First-principles data

| compound | case | method | remark | D_0 [eV] |
|---|---|---|---|---|
| the gas-phase dissociation Rh(allyl) → Rh + allyl | - | ωB97M-V//ωB97X-D3(BJ) | not checked against measurements; a ground state's spin is unsure; an atom's spin-orbit lowering may be too small | 3.05 |
| gas-phase PtCl3 fragmenting into PtCl2 and atomic chlorine | - | r²SCAN-D4//ωB97X-D3(BJ) | not checked against measurements | 2.00 |
| reaction Pd(OAc)(g) → Pd(g) + OAc(g) | - | PBE0-D3(BJ)//ωB97X-D3(BJ) | not checked against measurements | 2.80 |
| gas-phase dissociation GaMe3(AsH3) → GaMe2(AsH3) + CH3 | - | CCSD(T)//ωB97X-D3(BJ) | not checked against measurements | 3.28 |
| gas-phase dissociation AlCl2(NMe3) → AlCl2 + NMe3 | - | ωB97M-V//ωB97X-D3(BJ) | not checked against measurements | 1.36 |
| gas-phase dissociation InMe2I → InMeI + CH3 | - | CCSD(T)//ωB97X-D3(BJ) | not checked against measurements | 2.63 |
| the gas-phase dissociation ZrF3Cl → ZrF3 + Cl | - | ωB97M-V//ωB97X-D3(BJ) | not checked against measurements | 5.09 |
| gas-phase dissociation SnH(NMe2)2 → SnH(NMe2) + NMe2 | - | r²SCAN-D4//ωB97X-D3(BJ) | not checked against measurements | 1.00 |
| the gas-phase dissociation TaF5(CO) → TaF4(CO) + F | - | r²SCAN-D4//ωB97X-D3(BJ) | not checked against measurements | 5.80 |
| gas-phase SbOCl fragmenting into SbCl and atomic oxygen | - | CCSD(T)//ωB97X-D3(BJ) | not checked against measurements | 4.55 |
| gas-phase dissociation n-C6H14 → CH3CH2CH2CH2CH2 + CH3 | parent molecule: hexane | ωB97M-V//ωB97X-D3(BJ) | not checked against measurements | 3.80 |
| gas-phase C2HF5 fragmenting into C2F5 and atomic hydrogen | parent molecule: pentafluoroethane | CCSD(T)//ωB97X-D3(BJ) | not checked against measurements | 4.41 |